Simulation summary

HSE06 run on beta-Si3N4 (P63/m), Ir on Si's site, charge -1, spin 1, about Cs symmetry, nucleus: Si with 4 N at 1.66 to 1.76 Å, 2.98 Å from the atom with the most spin, mean of 2 alike (remark: the ground state is unsure; the isotropic part lacks core polarization) finished: isotropic ²⁹Si hyperfine coupling a = -7.82 MHz, axial ²⁹Si hyperfine coupling b (A∥ = a + 2b) = 0.65 MHz
PBEsol on HSE06 geometries run on Si (silicon), S on a lattice site adjacent to As on a lattice site, charge 0, spin 1/2, about Cs symmetry, nucleus: Si with 1 S at 2.30 Å and 3 Si at 2.33 to 2.35 Å, with the most spin, mean of 2 alike (remark: the cell is far too small for this state; the isotropic part lacks core polarization) finished: isotropic ²⁹Si hyperfine coupling a = -22.4 MHz, axial ²⁹Si hyperfine coupling b (A∥ = a + 2b) = -7.69 MHz
r2SCAN on HSE06 geometries run on 4H-silicon carbide (P6_3mc), C-site vacancy adjacent to a Ga dopant on a Si site, 4H polytype, charge 0, spin 1/2, on the hexagonal site of Si and the quasi-cubic site of C, about Cs symmetry, nucleus: Si with 3 C at 1.87 to 1.89 Å, with the most spin (remark: the isotropic part lacks core polarization) finished: isotropic ²⁹Si hyperfine coupling a = -431 MHz, axial ²⁹Si hyperfine coupling b (A∥ = a + 2b) = -47.1 MHz
PBEsol on HSE06 geometries run on zinc-blende Si0.5Ge0.5 (F-43m), W interstitial, an ordered alloy, charge +1, spin 1/2, about C3v symmetry, nucleus: Si with 4 Ge at 2.40 to 2.41 Å, 6.04 Å from the atom with the most spin, mean of 3 alike (remark: sensitive to the k-mesh; the isotropic part lacks core polarization) finished: isotropic ²⁹Si hyperfine coupling a = -4.08 MHz, axial ²⁹Si hyperfine coupling b (A∥ = a + 2b) = -1.20 MHz
PBEsol on HSE06 geometries run on zircon-type hafnium orthosilicate, N dopant on an O site adjacent to a F dopant on an O site, charge -1, spin 1/2, about Cs symmetry, nucleus: Si with 4 O at 1.64 to 1.68 Å and 1 Si at 2.64 Å, 2.64 Å from the atom with the most spin (remark: this charge is never the stable one; the isotropic part lacks core polarization) finished: isotropic ²⁹Si hyperfine coupling a = -53.8 MHz, axial ²⁹Si hyperfine coupling b (A∥ = a + 2b) = -11.2 MHz